Computed values

Calculations on an O atom (bonded to 3 Ga; 2.87 Å from the defect) at an O vacancy (charge +2; the missing O was bonded to 1 In, 1 Ga and 1 Zn; nearest metals Zn at 2.4 Å, In at 2.5 Å, Ga at 2.7 Å, Zn at 3.0 Å and In at 3.2 Å) in a-InGaZnO4 at a low density of 5.53 g/cm³ with r2SCAN (remark: not checked against measurements; a learned potential made the glass; without the cell's charged background, about 0.2 eV higher per unit of positive charge; with the core hole its sign may differ) yield an initial-state O 1s binding-energy shift (relative to its element's mean in the defect-free film) of 0.33 eV and an initial-state O 1s binding-energy shift (relative to the same atom without the defect) of -0.07 eV.
With r2SCAN, we obtain for an O atom (bonded to 1 In, 1 Ga and 2 Zn; 3.90 Å from the defect) at interstitial H (charge -1; as a hydroxyl; nearest metals Zn at 2.4 Å, Zn at 2.5 Å, In at 2.6 Å, In at 2.6 Å and In at 2.7 Å) in amorphous In-Ga-Zn oxide (In:Ga:Zn = 2:1:3) (remark: not checked against measurements; a learned potential made the glass; metals trap two of the electrons, and in HSE06 such forms are almost never as stable as charge +1; includes a lasting rearrangement of the glass; without the cell's charged background, about 0.2 eV higher per unit of positive charge; with the core hole its sign may differ) an initial-state O 1s binding-energy shift (relative to its element's mean in the defect-free film) of 0.41 eV and an initial-state O 1s binding-energy shift (relative to the same atom without the defect) of 0.11 eV.
With r2SCAN, we obtain for an O atom (bonded to 3 Zn; 3.11 Å from the defect) at interstitial H (charge -1; as H on metal; nearest metals Zn at 1.7 Å, Ga at 1.7 Å, Ga at 3.1 Å, Ga at 3.4 Å and Zn at 3.5 Å) in amorphous InGaZnO_x (In/Ga/Zn molar ratio 2/2/1) (remark: not checked against measurements; a learned potential made the glass; usually not the lowest form at this charge; without the cell's charged background, about 0.2 eV higher per unit of positive charge; with the core hole its sign may differ) an initial-state O 1s binding-energy shift (relative to its element's mean in the defect-free film) of -0.74 eV and an initial-state O 1s binding-energy shift (relative to the same atom without the defect) of -0.04 eV.
Calculations on an O atom (bonded to 3 In; 2.68 Å from the defect) at an O vacancy holding one H (charge +1; as H on metal; the missing O was bonded to 3 In and 1 Ga; nearest metals In at 2.1 Å, Ga at 2.1 Å, In at 2.4 Å, In at 2.6 Å and In at 3.3 Å) in amorphous In-Ga oxide (In:Ga = 2:1) with r2SCAN (remark: not checked against measurements; a learned potential made the glass; without the cell's charged background, about 0.2 eV higher per unit of positive charge; with the core hole its sign may differ) yield an initial-state O 1s binding-energy shift (relative to its element's mean in the defect-free film) of 0.18 eV and an initial-state O 1s binding-energy shift (relative to the same atom without the defect) of 0.06 eV.
Calculations on an O atom (bonded to 2 In and 1 Ga; 2.84 Å from the defect) at interstitial H (charge -1; as H on metal; nearest metals In at 1.8 Å, In at 2.1 Å, Ga at 2.9 Å, In at 3.6 Å and In at 3.7 Å) in amorphous InGaZnO_x (In/Ga/Zn molar ratio 10/1/1) with r2SCAN (remark: not checked against measurements; a learned potential made the glass; usually not the lowest form at this charge; without the cell's charged background, about 0.2 eV higher per unit of positive charge; with the core hole its sign may differ) yield an initial-state O 1s binding-energy shift (relative to its element's mean in the defect-free film) of -0.63 eV and an initial-state O 1s binding-energy shift (relative to the same atom without the defect) of -0.33 eV.
Calculations on an O atom (bonded to 4 In; 2.93 Å from the defect) at an O vacancy (charge 0; the missing O was bonded to 2 In, 1 Ga and 1 Zn; nearest metals Ga at 1.7 Å, Zn at 1.7 Å, In at 2.5 Å, In at 3.0 Å and Ga at 3.5 Å) in amorphous InGaZnO_x (In/Ga/Zn molar ratio 5/1/3) with r2SCAN (remark: not checked against measurements; a learned potential made the glass; with the core hole its sign may differ) yield an initial-state O 1s binding-energy shift (relative to its element's mean in the defect-free film) of 0.30 eV and an initial-state O 1s binding-energy shift (relative to the same atom without the defect) of -0.01 eV.
Calculations on an O atom (bonded to 3 Ga; 3.52 Å from the defect) (the higher in shift of 2 such) at an O vacancy (charge +2; the missing O was bonded to 3 Ga; nearest metals Ga at 1.9 Å, Ga at 2.0 Å, Ga at 2.1 Å, Ga at 2.7 Å and Ga at 2.9 Å) in Ga2O3 with an amorphous structure with r2SCAN (remark: not checked against measurements; a learned potential made the glass; without the cell's charged background, about 0.2 eV higher per unit of positive charge; with the core hole its sign may differ) yield an initial-state O 1s binding-energy shift (relative to its element's mean in the defect-free film) of 0.21 eV and an initial-state O 1s binding-energy shift (relative to the same atom without the defect) of 0.01 eV.
With r2SCAN, we obtain for an O atom (bonded to 3 Ga; 2.18 Å from the defect) at interstitial H (charge -1; as a hydroxyl; nearest metals Ga at 2.3 Å, Ga at 2.4 Å, Ga at 2.5 Å, In at 2.5 Å and In at 2.8 Å) in amorphous InGaZnO_x (In/Ga/Zn molar ratio 2/3/1) (remark: not checked against measurements; a learned potential made the glass; it may ionize in a larger cell; metals trap two of the electrons, and in HSE06 such forms are almost never as stable as charge +1; without the cell's charged background, about 0.2 eV higher per unit of positive charge; with the core hole its sign may differ) an initial-state O 1s binding-energy shift (relative to its element's mean in the defect-free film) of -0.68 eV and an initial-state O 1s binding-energy shift (relative to the same atom without the defect) of 0.16 eV.
With r2SCAN, we obtain for an O atom (bonded to 2 In and 2 Zn; 3.29 Å from the defect) at interstitial H (charge +1; as a hydroxyl; nearest metals Zn at 2.4 Å, In at 2.4 Å, In at 2.7 Å, In at 2.8 Å and In at 3.0 Å) in amorphous InGaZnO_x (In/Ga/Zn molar ratio 4/2/3) (remark: not checked against measurements; a learned potential made the glass; without the cell's charged background, about 0.2 eV higher per unit of positive charge; with the core hole its sign may differ) an initial-state O 1s binding-energy shift (relative to its element's mean in the defect-free film) of -0.23 eV and an initial-state O 1s binding-energy shift (relative to the same atom without the defect) of 0.10 eV.
With r2SCAN, we obtain for an O atom (bonded to 2 In and 2 Zn; 2.81 Å from the defect) at interstitial H (charge -1; as a hydroxyl; nearest metals Zn at 2.3 Å, Zn at 2.4 Å, In at 2.7 Å, Zn at 2.7 Å and Zn at 2.8 Å) in amorphous In-Zn mixed oxide with a molar In-to-Zn ratio of 1:3 (remark: not checked against measurements; a learned potential made the glass; it may ionize in a larger cell; metals trap two of the electrons, and in HSE06 such forms are almost never as stable as charge +1; without the cell's charged background, about 0.2 eV higher per unit of positive charge; with the core hole its sign may differ) an initial-state O 1s binding-energy shift (relative to its element's mean in the defect-free film) of 0.12 eV and an initial-state O 1s binding-energy shift (relative to the same atom without the defect) of -0.03 eV.
Calculations on an O atom (bonded to 2 In and 1 Ga; 2.58 Å from the defect) at an O vacancy holding one H (charge -1; as H on metal; the missing O was bonded to 3 In; nearest metals In at 1.5 Å, In at 2.2 Å, Ga at 2.5 Å, In at 2.7 Å and In at 3.5 Å) in amorphous InGaZnO_x (In/Ga/Zn molar ratio 3/1/2) with r2SCAN (remark: not checked against measurements; a learned potential made the glass; it may ionize in a larger cell; metals trap two of the electrons, and in HSE06 such forms are almost never as stable as charge +1; includes a lasting rearrangement of the glass; without the cell's charged background, about 0.2 eV higher per unit of positive charge; with the core hole its sign may differ) yield an initial-state O 1s binding-energy shift (relative to its element's mean in the defect-free film) of -0.10 eV and an initial-state O 1s binding-energy shift (relative to the same atom without the defect) of 0.20 eV.
With PBEsol on HSE06 geometries, we obtain for the model's only O atom bonded to two Al, one In and one Zn in the amorphous Al2O3 in a stack of amorphous InGaZnO4 with an amorphous Al2O3 overlayer (remark: atoms' shifts narrowly missed their lab check; one small model of the interface; the band offset between the layers probably has the wrong sign) an initial-state O 1s binding-energy shift (relative to the mean line inside the amorphous InGaZnO4) of 0.05 eV.
With r2SCAN, we obtain for an O atom (bonded to 2 In and 1 Ga; 3.73 Å from the defect) at an O vacancy (charge 0; the missing O was bonded to 1 In and 2 Ga; nearest metals Ga at 2.0 Å, In at 2.0 Å, Ga at 2.7 Å, Ga at 3.2 Å and In at 3.5 Å) in amorphous In-Ga mixed oxide with a molar In-to-Ga ratio of 3:1 (remark: not checked against measurements; a learned potential made the glass; with the core hole its sign may differ) an initial-state O 1s binding-energy shift (relative to its element's mean in the defect-free film) of -0.11 eV and an initial-state O 1s binding-energy shift (relative to the same atom without the defect) of 0.05 eV.
With r2SCAN, we obtain for an O atom (bonded to 3 In and 2 Zn; to 2 In and 2 Zn without the defect; 3.06 Å from the defect) at an O vacancy (charge 0; the missing O was bonded to 2 In and 3 Zn; nearest metals Zn at 2.0 Å, In at 2.0 Å, Zn at 2.1 Å, In at 2.2 Å and Zn at 2.5 Å) in amorphous In-Zn oxide (In:Zn = 1:2) (remark: not checked against measurements; a learned potential made the glass; it may ionize in a larger cell; with the core hole its sign may differ) an initial-state O 1s binding-energy shift (relative to its element's mean in the defect-free film) of -0.23 eV and an initial-state O 1s binding-energy shift (relative to the same atom without the defect) of -0.02 eV.
Calculations on an O atom (bonded to 2 In, 1 Ga and 1 Zn; to 1 In, 1 Ga and 2 Zn without the defect; 4.00 Å from the defect) at interstitial H (charge -1; as a hydroxyl; nearest metals Zn at 2.4 Å, Zn at 2.5 Å, Zn at 2.5 Å, Ga at 2.7 Å and In at 2.8 Å) in amorphous InGaZnO_x (In/Ga/Zn molar ratio 5/1/6) with r2SCAN (remark: not checked against measurements; a learned potential made the glass; it may ionize in a larger cell; metals trap two of the electrons, and in HSE06 such forms are almost never as stable as charge +1; includes a lasting rearrangement of the glass; without the cell's charged background, about 0.2 eV higher per unit of positive charge; with the core hole its sign may differ) yield an initial-state O 1s binding-energy shift (relative to its element's mean in the defect-free film) of -0.01 eV and an initial-state O 1s binding-energy shift (relative to the same atom without the defect) of -0.02 eV.
With r2SCAN, we obtain for an O atom (of a hydroxyl; neighbours Ga at 1.85 Å (which has 4 O), In at 2.16 Å (5 O); H at 0.990 Å; 0.99 Å from the defect) at interstitial H (charge +1; as a hydroxyl; nearest metals Ga at 2.4 Å, Ga at 2.6 Å, In at 2.8 Å, Zn at 3.1 Å and In at 3.3 Å) in amorphous InGaZnO_x (In/Ga/Zn molar ratio 1/1/2) (remark: not checked against measurements; a learned potential made the glass; without the cell's charged background, about 0.2 eV higher per unit of positive charge; with the core hole its sign may differ) an initial-state O 1s binding-energy shift (relative to its element's mean in the defect-free film) of 0.88 eV and an initial-state O 1s binding-energy shift (relative to the same atom without the defect) of 1.46 eV.